Simulation summary

WSe₃Br₆ (No. 2) by HSE → computed min. direct gap 0.33 eV
NbK₂ClF₆ (No. 42) by the learned potential PET-MAD, at its own relaxed structure and not DFT's → equilibrium volume predicted by a machine-learned interatomic potential 20.47 Å³/atom, formation energy ΔE_f with structures relaxed and evaluated by a machine-learned interatomic potential -3.158 eV/atom, machine-learned force field energy above the hull of competing phases at MLFF-optimised geometries 23 meV atom⁻¹
Cu₂Rh₃Sr (No. 191) by r²SCAN → net magnetic moment μ 0.00 Bohr magnetons per atom
ordered Se₂I₀.₅Br₀.₅ (No. 1) by rev-vdW-DF2 → mean atomic volume 29.1 Å³/atom
L12 Mg3In (Pm-3m), (110) surface by r²SCAN → specific surface energy 0.71 J m⁻²
Ni₆FeScLu (No. 166) by r²SCAN → largest atomic magnetic moment 2.93 μB, saturation magnetization 0.43 T, magnitude of the spin polarization at the Fermi level 60 %, energy of the lowest non-ferromagnetic order relative to the ferromagnetic state 13 meV per magnetic atom
PtIBr (P-1) by r2SCAN+rVV10 → density 7.24 g/cm^3, energy relative to competing phases 69 meV atom⁻¹, cohesive energy per atom 3.18 eV/atom
LiAl(SO4)2 (P-4) by HSE → computed min. direct gap 7.73 eV, density 2.04 g/cm^3, energy relative to competing phases 36 meV atom⁻¹
AlLaS₃ (No. 63), no spin by GGA-PBE → formation enthalpy -1.60 eV/atom
BiNaO₂ (No. 9) by HSE → computed min. direct gap 2.03 eV
BiTeI (No. 156) by r2SCAN+rVV10 → mean atomic volume 38.4 Å³/atom
Pb₃Zr₅B (No. 193) by r²SCAN → net magnetic moment μ 0.00 Bohr magnetons per atom